Calculated properties

Within HSE06, BaScMg (Imma) is found to have a computed E_gap of 0.00 eV.